| formula | space group | system | theory | remark | result |
|---|---|---|---|---|---|
| amorphous 2:2:1 indium-gallium-zinc oxide | - | In atom (neighbours O at 2.10, 2.11, 2.13, 2.14 and 2.28 Å; nearest metal Zn at 3.10 Å; 3.76 Å from the defect) at interstitial H (charge +1; as a hydroxyl; nearest metals Ga at 2.3 Å, Ga at 2.5 Å, Ga at 2.6 Å, In at 2.7 Å and In at 3.5 Å) | DFT (r2SCAN) | such values missed their lab check, which had only other elements; a learned potential made the glass; includes a lasting rearrangement of the glass; the sign means little, as η is near 1 | ¹¹⁵In quadrupolar coupling constant C_Q -164 MHz; η_Q 0.96 |
| 4H-SiC | P63mc | interstitial H next to interstitial H, 4H polytype, charge -1, spin 1/2, about C1 symmetry, nucleus: Si with 4 C at 1.89 to 1.90 Å and 1 H at 1.95 Å, 1.95 Å from the atom with the most spin | hybrid DFT (HSE06) | this charge is never the stable one; the isotropic part lacks core polarization | ²⁹Si isotropic hyperfine coupling constant -29.7 MHz; silicon-29 dipolar hyperfine coupling constant (A∥ − A_iso)/2 0.52 MHz |
| amorphous 10:1:1 indium-gallium-zinc oxide | - | In atom (bonded to 5 O at 2.06 to 2.28 Å), defect-free quenched configuration #1 | DFT (r2SCAN) | such values missed their lab check, which had only other elements; a learned potential made the glass | ¹¹⁵In quadrupolar coupling constant C_Q 211 MHz; η_Q 0.38 |
| a shorted capacitor of wurtzite Al0.67Sc0.33N (0001) between Si-ended CoSi2(111) electrodes | - | 8 cation planes thick, ordered alloy with zigzag chains of the rarer cation, fluorite-type CoSi2 strained to fit the film, abrupt single-domain model, polarized from bottom to top, with one N moved from the film's outermost layer into the electrode at the bottom interface, one per 83 Å², neutral cell | PBEsol on r2SCAN+rVV10 geometries | not checked against measurements; an electrode reconstructed | energy to transfer that N atom into the electrode 2.64 eV |